Computed values

Within transition-state theory on HSE06-D3(BJ)//r2SCAN+rVV10, the reaction O-[C6H15Si]* + MoCl5 → O-MoCl4* + [C6H15Si]Cl at a full inhibitor layer of butyl(dimethylamino)dimethylsilane (bound by SiMe2(nBu)(NMe2) + H* → SiC6H15* + C2H7N; 2.1 per nm²), less one molecule per cell, on amorphous SiO2 with 4.1 OH per nm² (1.45 nm² cell, gas at 10 Pa) (remark: not checked against measurements; one patch of a glass that a learned potential made; the slab has a lower form; with estimated vibrations) is found to have a lg(r_net / s⁻¹) per site, competing pathways excluded, T = 250 °C of -14.9, a lg(r_net / s⁻¹) per site, competing pathways excluded, T = 400 °C of -11.9 and a lg(r_net / s⁻¹) per site, competing pathways excluded, T = 550 °C of -9.9. An In atom (with a share of the trapped electrons; neighbours O at 2.22, 2.28, 2.29 and 2.44 Å; nearest metal Zn at 2.57 Å; 2.66 Å from the defect) at interstitial H (charge -1; as a hydroxyl; nearest metals Ga at 2.4 Å, In at 2.4 Å, Zn at 2.4 Å, In at 2.7 Å and Ga at 3.4 Å) in amorphous InGaZnO4 (cooled at 3 K/ps) was studied in LAK on r2SCAN geometries (remark: such values missed their lab check, which had only other elements; a learned potential made the glass; metals trap two of the electrons, and in HSE06 such forms are almost never as stable as charge +1; includes a lasting rearrangement of the glass), where its ¹¹⁵In quadrupole coupling C_Q (eQV_zz/h) equals -289 MHz and its quadrupole asymmetry parameter η equals 0.19. Within r2SCAN+rVV10//rev-vdW-DF2, CH3CH2CHCH2_ads on ruthenium (10-15) (remark: the same calculation in rev-vdW-DF2 missed its lab check) is found to have a surface binding energy of the adsorbate, Eb (negative if bound) of -2.34 eV and a formation energy with CH4(g) and H2(g) as reference states of 1.55 eV. Within r2SCAN+rVV10, the band of the O-H stretch of OH bonded to Hf (one mode per cell) at the reacting site before the step O-H* + SiMe3(NMe2) → O-SiMe3* + HNMe2 on hydroxylated monoclinic HfO2(-111) with terminal and bridging OH densities of 2.3 and 2.3 nm⁻² respectively (in-plane cell area of 1.3 nm²) is found to have a ⟨d⟩ of the stretching bonds of 0.961 Å and a Cartesian interatomic force constant along the bond of 49.7 eV/Å². an adlayer of N(CH3)3 on Mo(110) (1.12 nm² cell) was studied in rev-vdW-DF2, where its surface work function at 0.9 adsorbates/nm² equals 3.87 eV, its q_Bader per adsorbate (average, 0.9 nm⁻²) equals -0.03 e, its surface work function at 1.8 adsorbates/nm² equals 3.24 eV, its q_Bader per adsorbate (average, 1.8 nm⁻²) equals -0.06 e, its surface work function at 2.7 adsorbates/nm² equals 2.71 eV and its q_Bader per adsorbate (average, 2.7 nm⁻²) equals -0.10 e.